Calculated properties

crystal	symmetry	case	method	remark	result
bixbyite indium oxide	Ia-3	Hᵢ-N_O complex, net spin 0 μB at charge +2 and 1 μB at charge +1, in a metastable form at charge +2	HISS	one charge is never the lowest (negative U); a lower electronic state was found; one vibration describes it poorly; from an extrapolated curve; such barriers missed their lab check, and real ones can be far lower	Marcus capture barrier (electron capture at charge +2) 0.13 eV
GaAs (gallium arsenide)	-	Hᵢ-S_As complex, net spin 0 μB at charge +2 and 1 μB at charge +1, in a metastable form at charge +1	HISS	one charge is never the lowest (negative U); the pair isn't bound at some charges; such barriers missed their lab check, and real ones can be far lower	Marcus capture barrier (electron capture at charge +2) 0.02 eV; classical capture barrier from the configuration-coordinate curves (hole capture at charge +1) 0.23 eV; Marcus capture barrier (hole capture at charge +1) 0.25 eV
MgO (magnesium oxide)	-	Os_Mg, net spin 2 μB at charge +2 and 1 μB at charge +1	DD-r2SCAN	the carrier changes its orbital on the way; such barriers missed their lab check, and real ones can be far lower	Marcus capture barrier (hole capture at charge +1) 1.05 eV
GaN (gallium nitride)	-	Sc_Ga-Be_Ga complex, net spin 1 μB at charge 0 and 0 μB at charge -1	r2SCAN	one charge would lose its carrier to a band; from an extrapolated curve; such barriers missed their lab check, and real ones can be far lower	Marcus capture barrier (electron capture at charge 0) 0.77 eV; classical capture barrier from the configuration-coordinate curves (hole capture at charge -1) 0.21 eV; Marcus capture barrier (hole capture at charge -1) 0.20 eV